Simulation summary

Calculations on an O atom (bonded to 1 In and 2 Ga; 3.12 Å from the defect) at an O vacancy holding one H (charge -1; as H on metal; the missing O was bonded to 1 In, 1 Ga and 2 Zn; nearest metals Ga at 2.0 Å, In at 2.1 Å, Zn at 2.3 Å, Zn at 2.4 Å and In at 3.6 Å) in a-InGaZnO$_4$ with DFT-r2SCAN (remark: such values missed their lab check; a learned potential made the glass; it may ionize in a larger cell; metals trap two of the electrons, and in HSE06 such forms are almost never as stable as charge +1) yield an electric quadrupole coupling constant C_Q of the O-17 nucleus of 5.40 MHz and an electric-field-gradient (EFG) asymmetry η of 0.29.
With DFT-r2SCAN, we obtain for an O atom (neighbours Ga at 1.92 Å (which has 4 O), Ga at 1.99 Å (5 O), Ga at 2.02 Å (5 O); 2.51 Å from the defect) at interstitial H (charge -1; as H on metal; nearest metals Ga at 1.7 Å, Ga at 1.8 Å, Ga at 2.6 Å, Ga at 3.2 Å and Ga at 3.4 Å) in a-Ga$_2$O$_3$ (remark: such values missed their lab check; a learned potential made the glass; usually not the lowest form at this charge) an electric quadrupole coupling constant C_Q of the O-17 nucleus of -3.32 MHz and an electric-field-gradient (EFG) asymmetry η of 0.78.
With DFT-r2SCAN, we obtain for an O atom (bonded to 3 In and 1 Ga; 2.57 Å from the defect) at interstitial H (charge -1; as H on metal; nearest metals In at 1.9 Å, In at 1.9 Å, Ga at 2.5 Å, Ga at 2.6 Å and In at 3.2 Å) in In-Ga-O in the amorphous phase (In:Ga at. ratio 2:1) (remark: such values missed their lab check; a learned potential made the glass; usually not the lowest form at this charge; includes a lasting rearrangement of the glass) an electric quadrupole coupling constant C_Q of the O-17 nucleus of 2.46 MHz and an electric-field-gradient (EFG) asymmetry η of 0.56.
Calculations on an O atom (bonded to 1 In, 1 Ga and 2 Zn; 2.90 Å from the defect) (the lower in coupling of 2 such) at an O vacancy (charge 0; the missing O was bonded to 1 In, 1 Ga and 1 Zn; nearest metals Ga at 1.5 Å, Zn at 1.6 Å, In at 2.2 Å, Zn at 3.3 Å and Zn at 3.4 Å) in amorphous 2:1:2 indium-gallium-zinc oxide with HSE06 on r²SCAN geometries (remark: such values missed their lab check; a learned potential made the glass) yield an electric quadrupole coupling constant C_Q of the O-17 nucleus of 2.03 MHz.
With DFT-r2SCAN, we obtain for an O atom (bonded to 3 In; 3.04 Å from the defect) at interstitial H (charge -1; as a hydroxyl; nearest metals In at 2.6 Å, In at 2.7 Å, In at 3.0 Å, Zn at 3.0 Å and In at 3.2 Å) in amorphous In-Ga-Zn oxide (In:Ga:Zn = 4:2:3) (remark: such values missed their lab check; a learned potential made the glass; metals trap two of the electrons, and in HSE06 such forms are almost never as stable as charge +1) an electric quadrupole coupling constant C_Q of the O-17 nucleus of 5.67 MHz and an electric-field-gradient (EFG) asymmetry η of 0.28.
Calculations on an O atom (bonded to 3 In at 2.12 to 2.23 Å) in amorphous 3:1:2 indium-gallium-zinc oxide (defect-free, melt-quenched sample 7) with HSE06 on r²SCAN geometries (remark: such values missed their lab check; a learned potential made the glass) yield an electric quadrupole coupling constant C_Q of the O-17 nucleus of 2.26 MHz.
Calculations on an O atom (bonded to 2 In and 1 Ga; 2.97 Å from the defect) at interstitial H (charge -1; as H on metal; nearest metals In at 1.8 Å, In at 2.0 Å, Ga at 2.8 Å, In at 3.0 Å and Ga at 3.7 Å) in In-Ga-O in the amorphous phase (In:Ga at. ratio 3:1) with DFT-r2SCAN (remark: such values missed their lab check; a learned potential made the glass; usually not the lowest form at this charge) yield an electric quadrupole coupling constant C_Q of the O-17 nucleus of 5.74 MHz and an electric-field-gradient (EFG) asymmetry η of 0.06.
With DFT-r2SCAN, we obtain for an O atom (bonded to 4 In at 2.05 to 2.21 Å) in In-Zn-O in the amorphous phase (In:Zn at. ratio 5:1) (defect-free, melt-quenched sample 1) (remark: such values missed their lab check; a learned potential made the glass) an electric quadrupole coupling constant C_Q of the O-17 nucleus of -1.45 MHz and an electric-field-gradient (EFG) asymmetry η of 0.78.
Calculations on an O atom (bonded to 3 Ga; 3.20 Å from the defect) at interstitial H (charge -1; as a hydroxyl; nearest metals Ga at 2.3 Å, Zn at 2.8 Å, Ga at 3.0 Å, Ga at 3.1 Å and Ga at 3.1 Å) in Ga-Zn-O in the amorphous phase (Ga:Zn at. ratio 5:1) with DFT-r2SCAN (remark: such values missed their lab check; a learned potential made the glass; metals trap two of the electrons, and in HSE06 such forms are almost never as stable as charge +1) yield an electric quadrupole coupling constant C_Q of the O-17 nucleus of 5.09 MHz and an electric-field-gradient (EFG) asymmetry η of 0.43.
With HSE06 on r²SCAN geometries, we obtain for an O atom (bonded to 4 In; 3.86 Å from the defect) at an O vacancy holding one H (charge +1; as H on metal; the missing O was bonded to 2 In and 2 Ga; nearest metals In at 2.0 Å, Ga at 2.3 Å, In at 2.3 Å, Ga at 2.4 Å and In at 2.9 Å) in amorphous In-Ga-Zn oxide (In:Ga:Zn = 3:2:1) (remark: such values missed their lab check; a learned potential made the glass) an electric quadrupole coupling constant C_Q of the O-17 nucleus of 2.66 MHz.
With HSE06 on r²SCAN geometries, we obtain for an O atom (bonded to 2 Ga and 1 Zn at 1.81 to 2.02 Å) in Ga-Zn-O in the amorphous phase (Ga:Zn at. ratio 1:1) (defect-free, melt-quenched sample 1) (remark: such values missed their lab check; a learned potential made the glass) an electric quadrupole coupling constant C_Q of the O-17 nucleus of 5.23 MHz.
Calculations on an O atom (bonded to 4 In; 3.69 Å from the defect) at interstitial H (charge -1; as H on metal; nearest metals In at 1.9 Å, In at 1.9 Å, In at 2.7 Å, In at 2.7 Å and In at 3.4 Å) in a-In$_2$O$_3$ with HSE06 on r²SCAN geometries (remark: such values missed their lab check; a learned potential made the glass; usually not the lowest form at this charge; includes a lasting rearrangement of the glass) yield an electric quadrupole coupling constant C_Q of the O-17 nucleus of 3.14 MHz.
Calculations on an O atom (bonded to 3 In and 1 Ga; 3.06 Å from the defect) at an O vacancy (charge 0; the missing O was bonded to 2 In and 1 Ga; nearest metals Ga at 1.8 Å, In at 2.1 Å, In at 2.6 Å, In at 3.1 Å and In at 3.2 Å) in amorphous 10:1:1 indium-gallium-zinc oxide with LAK on r²SCAN geometries (remark: such values missed their lab check; a learned potential made the glass; it may ionize in a larger cell) yield an electric quadrupole coupling constant C_Q of the O-17 nucleus of 3.24 MHz.
With r²SCAN with semicore states, we obtain for an O atom (bonded to 4 In at 2.15 to 2.32 Å) in In-Zn-O in the amorphous phase (In:Zn at. ratio 1:1) (defect-free, melt-quenched sample 1) (remark: such values missed their lab check; a learned potential made the glass) an electric quadrupole coupling constant C_Q of the O-17 nucleus of -2.97 MHz.
With HSE06 on r²SCAN geometries, we obtain for an O atom (bonded to 1 In and 2 Zn; 3.42 Å from the defect) at interstitial H (charge -1; as H on metal; nearest metals Zn at 1.7 Å, In at 1.9 Å, Zn at 2.5 Å, Ga at 3.0 Å and In at 3.1 Å) in amorphous 3:1:1 indium-gallium-zinc oxide (remark: such values missed their lab check; a learned potential made the glass; usually not the lowest form at this charge) an electric quadrupole coupling constant C_Q of the O-17 nucleus of 3.18 MHz.
Calculations on an O atom (bonded to 1 In, 1 Ga and 1 Zn; 3.92 Å from the defect) at interstitial H (charge +1; as a hydroxyl; nearest metals Zn at 2.5 Å, In at 2.5 Å, In at 2.6 Å, Ga at 2.7 Å and In at 3.1 Å) in amorphous 2:1:1 indium-gallium-zinc oxide with LAK on r²SCAN geometries (remark: such values missed their lab check; a learned potential made the glass) yield an electric quadrupole coupling constant C_Q of the O-17 nucleus of 5.32 MHz.
With DFT-r2SCAN, we obtain for an O atom (bonded to 2 Ga and 1 Zn; to 2 Ga and 2 Zn without the defect; 3.69 Å from the defect) at an O vacancy (charge +2; the missing O was bonded to 1 In, 1 Ga and 2 Zn; nearest metals Ga at 2.0 Å, Zn at 2.1 Å, Zn at 2.6 Å, In at 2.7 Å and Zn at 3.2 Å) in amorphous 1:1:4 indium-gallium-zinc oxide (remark: such values missed their lab check; a learned potential made the glass; includes a lasting rearrangement of the glass) an electric quadrupole coupling constant C_Q of the O-17 nucleus of 4.87 MHz and an electric-field-gradient (EFG) asymmetry η of 0.42.
With r²SCAN with semicore states, we obtain for an O atom (bonded to 2 In and 2 Zn at 1.99 to 2.46 Å) in amorphous In-Zn oxide (In:Zn = 1:3) (defect-free, quenched sample 2) (remark: such values missed their lab check; a learned potential made the glass) an electric quadrupole coupling constant C_Q of the O-17 nucleus of 1.64 MHz.
With DFT-r2SCAN, we obtain for an O atom (bonded to 1 In, 1 Ga and 1 Zn; 3.19 Å from the defect) at an O vacancy holding one H (charge +1; as H on metal; the missing O was bonded to 1 In, 2 Ga and 1 Zn; nearest metals Ga at 1.8 Å, Ga at 2.1 Å, In at 2.2 Å, Zn at 2.4 Å and Zn at 3.6 Å) in amorphous 1:2:1 indium-gallium-zinc oxide (remark: such values missed their lab check; a learned potential made the glass) an electric quadrupole coupling constant C_Q of the O-17 nucleus of 4.40 MHz and an electric-field-gradient (EFG) asymmetry η of 0.78.
With HSE06 on r²SCAN geometries, we obtain for an O atom (bonded to 1 Ga and 2 Zn; 3.32 Å from the defect) at an O vacancy (charge 0; the missing O was bonded to 3 Ga; nearest metals Ga at 1.4 Å, Ga at 1.6 Å, Ga at 2.3 Å, Ga at 3.4 Å and Zn at 3.4 Å) in Ga-Zn-O in the amorphous phase (Ga:Zn at. ratio 2:1) (remark: such values missed their lab check; a learned potential made the glass; the sign means little, as η is near 1) an electric quadrupole coupling constant C_Q of the O-17 nucleus of -4.12 MHz.
Calculations on an O atom (bonded to 3 In and 1 Ga at 1.87 to 2.41 Å) in amorphous In-Ga oxide (In:Ga = 1:1) (defect-free, quenched sample 4) with HSE06 on r²SCAN geometries (remark: such values missed their lab check; a learned potential made the glass) yield an electric quadrupole coupling constant C_Q of the O-17 nucleus of 3.28 MHz.
With HSE06 on r²SCAN geometries, we obtain for an O atom (bonded to 3 In and 1 Ga at 1.87 to 2.41 Å) in amorphous In-Ga-Zn oxide (In:Ga:Zn = 2:2:1) (defect-free, quenched sample 8) (remark: such values missed their lab check; a learned potential made the glass) an electric quadrupole coupling constant C_Q of the O-17 nucleus of 2.60 MHz.
With LAK on r²SCAN geometries, we obtain for an O atom (bonded to 2 In and 1 Ga; 3.69 Å from the defect) at an O vacancy (charge 0; the missing O was bonded to 2 Ga and 1 Zn; nearest metals Ga at 1.6 Å, Ga at 1.7 Å, Zn at 1.8 Å, Ga at 3.7 Å and Zn at 3.9 Å) in amorphous In-Ga-Zn oxide (In:Ga:Zn = 1:3:2) (remark: such values missed their lab check; a learned potential made the glass) an electric quadrupole coupling constant C_Q of the O-17 nucleus of -3.85 MHz.